Computed values

Q: What does optB88-vdW//rev-vdW-DF2 give for the step CH2C* → CH2* + C* on θ-CuAl2(101) terminated by both Al and Cu (remark: the same calculation in rev-vdW-DF2 missed its lab check; the surface itself rearranges)?
A: The activation barrier from the adsorbed reactant is 1.61 eV.

Q: What does RPBE//rev-vdW-DF2 give for the reaction CCHCHCHCC* → CCHCHCHC* + C* on Si-terminated TiSi(210) (axes b < c < a)?
A: The activation barrier from the adsorbed reactant is 1.23 eV.

Q: What does RPBE//rev-vdW-DF2 give for the step Al(Me-amd)(C2H5)_ad → Al(Me-amd)_ad + C2H5_ad on the Al/Ru-terminated RuAl(110) slab (Me-amd: N,N'-dimethylacetamidinate) (remark: the top lies below the separated reactants or products)?
A: The activation barrier from the adsorbed reactant is -0.12 eV.

Task: estimate the r2SCAN+rVV10//rev-vdW-DF2 result for the reaction AlH(MeCp)* → Al(MeCp)* + H* on Al-terminated D023-ZrAl3(110) (remark: the same calculation in rev-vdW-DF2 missed its lab check).
Answer: activation barrier from the adsorbed reactant 0.19 eV

Q: What does RPBE//rev-vdW-DF2 give for the reaction H2* → 2 H* on CH3-precovered (8.5 nm⁻²), Al/Ni-terminated NiAl(110) (supercell area of 0.94 nm²) (remark: DFT didn't follow the whole path)?
A: The activation barrier from the adsorbed reactant is 1.18 eV, the reverse activation barrier from the separately adsorbed products is 1.28 eV and the energy of the transition state relative to the gas-phase reactant is 1.19 eV.

Q: What does optB88-vdW//rev-vdW-DF2 give for the reaction IrF6* → IrF5* + F* on Ir(211) precovered with 7.3 O per nm² (1.09 nm² cell) (remark: the same calculation in rev-vdW-DF2 missed its lab check on clean surfaces' barriers; the layer rearranges into a higher form than its reference, and a lower one may exist)?
A: The activation barrier from the adsorbed reactant is 0.95 eV.

Q: What does RPBE//rev-vdW-DF2 give for the F-transfer step from adsorbed PF2 to the Rh(100) surface, PF2* → PF* + F*?
A: The activation barrier from the adsorbed reactant is 0.46 eV.

Task: estimate the optB88-vdW//rev-vdW-DF2 result for Ru(acac)3(ads) → Ru(CH3C(O)CHC(CH2)O)(acac)2(ads) + H(ads) on NH-precovered Ru(0001) (5.7 NH/nm²) (1.59 nm² cell, acac: acetylacetonate) (remark: the same calculation in rev-vdW-DF2 missed its lab check on clean surfaces' barriers).
Answer: activation barrier from the adsorbed reactant 0.26 eV

Q: What does RPBE//rev-vdW-DF2 give for the reaction SiH3CH3* → SiH2CH3* + H* on Ni/Si-terminated NiSi(111) precovered with 6.9 Cl per nm² (1.16 nm² cell) (remark: the saddle has no imaginary mode on a rigid slab; the surface itself rearranges; the reactant is unbound in this method, so this means little)?
A: The activation barrier from the adsorbed reactant is 0.46 eV.

Task: estimate the r2SCAN+rVV10//rev-vdW-DF2 result for AlH2Cl_ads → AlH2_ads + Cl_ads on aluminum-terminated Ni2Al3(10-11) (remark: the same calculation in rev-vdW-DF2 missed its lab check).
Answer: activation barrier from the adsorbed reactant 0.13 eV and energy of the transition state relative to the gas-phase reactant -2.35 eV

Task: estimate the r2SCAN+rVV10//rev-vdW-DF2 result for the reaction Ti(CH3)Cl3* → Ti(CH2)Cl3* + H* on Si-terminated C54-TiSi2(111) precovered with 8.8 Si per nm² (1.36 nm² cell) (remark: the same calculation in rev-vdW-DF2 missed its lab check on clean surfaces' barriers; only an estimate, as no saddle converged).
Answer: activation barrier from the adsorbed reactant 0.99 eV and energy of the transition state relative to the gas-phase reactant 0.50 eV

Q: What does RPBE//rev-vdW-DF2 give for the reaction Hf(cyclo[CCHCHCHCH])CpCl* → Hf(cyclo[CCHCHCHCH])Cl* + (Cp)* on Hf/N-terminated HfN(100)?
A: The activation barrier from the adsorbed reactant is 1.04 eV.

Task: estimate the r2SCAN+rVV10//rev-vdW-DF2 result for the reaction Mo(CH3NCH2)(N(CH3)2)* → Mo(N(CH3)2)* + CH3NCH2* on Si-terminated Mo5Si3(110) (remark: the same calculation in rev-vdW-DF2 missed its lab check).
Answer: activation barrier from the adsorbed reactant 1.04 eV

Task: estimate the RPBE//rev-vdW-DF2 result for the reaction SiH2I* → SiH2* + I* on Co/Si-terminated CoSi2(110).
Answer: activation barrier from the adsorbed reactant 0.13 eV

Task: estimate the r2SCAN+rVV10//rev-vdW-DF2 result for the surface reaction MoF5_ad → MoF4_ad + F_ad on Si-terminated MoSi2(112) (tetragonal phase) in the presence of 5.6 coadsorbed I per nm² (supercell area of 1.24 nm²) (remark: the same calculation in rev-vdW-DF2 missed its lab check on clean surfaces' barriers; the surface itself rearranges; the layer rearranges into a higher form than its reference, and a lower one may exist; the search may have missed a lower arrangement of the layer; further bonds break past the saddle).
Answer: activation barrier from the adsorbed reactant 0.51 eV and energy of the transition state relative to the gas-phase reactant -0.90 eV

Q: What does rev-vdW-DF2 give for the reaction SiH3Cl* → SiH2Cl* + H* on Si-terminated PtSi(011) (axes b < a < c) precovered with 3.8 CH2CHCH2 per nm² (supercell area of 1.58 nm²) (remark: this method missed its lab check on clean surfaces' barriers)?
A: The activation barrier from the adsorbed reactant is 0.81 eV, the reverse activation barrier from the separately adsorbed products is 1.35 eV and the energy of the transition state relative to the gas-phase reactant is 0.46 eV.

Q: What does rev-vdW-DF2 give for MoO2I2(ads) → MoOI2(ads) + O(ads) on Mo(110) at a CO precoverage of 10.7 nm⁻² (supercell area of 1.12 nm²) (remark: this method missed its lab check on clean surfaces' barriers; the layer rearranges into a higher form than its reference, and a lower one may exist; the saddle has no imaginary mode on a rigid slab)?
A: The activation barrier from the adsorbed reactant is 0.77 eV.

Q: What does RPBE//rev-vdW-DF2 give for Si2H6(a) → SiH3SiH2(a) + H(a) on Si-terminated Mo3Si(110) predosed to a coverage of 5.9 I atoms/nm² (supercell area of 1.35 nm²) (remark: it may split as it lands; getting through the layer probably has a higher barrier; the reactant is unbound in this method, so this means little)?
A: The activation barrier from the adsorbed reactant is 1.19 eV.

Task: estimate the r2SCAN+rVV10//rev-vdW-DF2 result for the reaction Ti(N(CH3)2)2Cl2* → Ti(N(CH3)2)2Cl* + Cl* on Al-terminated Al3Ti(110) precovered with 8.6 C per nm² (supercell area of 1.4 nm²) (remark: the same calculation in rev-vdW-DF2 missed its lab check on clean surfaces' barriers; the surface itself rearranges; the layer rearranges into a lower form than its reference; it may split as it lands; the layer has a lower arrangement that the search missed; the barrier may be too high, as the path starts above the reactants' lowest state; counts from the reactant's rearranged layer; may include a further rebuilding of the surface; the barrier may be too low, as DFT didn't follow the whole path).
Answer: activation barrier from the adsorbed reactant 0.44 eV

Q: What does r2SCAN+rVV10//rev-vdW-DF2 give for the elementary step N(CH3)2* → CH3NCH2* + H* on CoSi(100) (Co/Si termination, Si precoverage 12.8 nm⁻²) (supercell area of 1.17 nm²) (remark: the same calculation in rev-vdW-DF2 missed its lab check on clean surfaces' barriers; the barrier may be too high, as the path starts above the reactants' lowest state; the surface itself rearranges; the slab's lower magnetic state isn't used)?
A: The activation barrier from the adsorbed reactant is 1.77 eV and the energy of the transition state less that on the clean surface, both relative to the gas is 1.11 eV.

Q: What does optB88-vdW//rev-vdW-DF2 give for the surface reaction WCl6_ad → WCl5_ad + Cl_ad on Si-terminated WSi2(112) (tetragonal phase) in the presence of 18.5 coadsorbed W per nm² (supercell area of 1.24 nm²) (remark: the same calculation in rev-vdW-DF2 missed its lab check on clean surfaces' barriers; an adsorbed state may be short-lived; it may split as it lands; the layer is metastable; only an estimate, as no saddle converged)?
A: The activation barrier from the adsorbed reactant is 0.02 eV and the reverse activation barrier from the separately adsorbed products is 4.54 eV.

Task: estimate the rev-vdW-DF2 result for the reaction CH3C(O)CHC(CH2)O* → CH3C(O)CHCCH2* + O* on Si-terminated IrSi(011) (axes b < a < c) precovered with 2.5 OH per nm² (supercell area of 1.57 nm²) (remark: this method missed its lab check on clean surfaces' barriers).
Answer: activation barrier from the adsorbed reactant 1.27 eV, reverse activation barrier from the separately adsorbed products 0.54 eV and energy of the transition state less that on the clean surface, both relative to the gas -0.12 eV

Task: estimate the r2SCAN+rVV10//rev-vdW-DF2 result for the reaction Hf(cyclo[CCHCHCHCH])(CH3)2(Cp)* → Hf(CH3)2(Cp)* + cyclo[CCHCHCHCH]* on Si-terminated HfSi(210) (axes b < c < a) (remark: the same calculation in rev-vdW-DF2 missed its lab check; an adsorbate's ring lies on the surface, and has nearly left its metal).
Answer: activation barrier from the adsorbed reactant 1.01 eV

Q: What does optB88-vdW//rev-vdW-DF2 give for the reaction HI* → H* + I* on Al/Cu-terminated η2-CuAl(001) (axes b < c < a) (remark: the same calculation in rev-vdW-DF2 missed its lab check; the saddle is mainly another motion than the bond's breaking)?
A: The activation barrier from the adsorbed reactant is 0.06 eV and the energy of the transition state relative to the gas-phase reactant is -0.36 eV.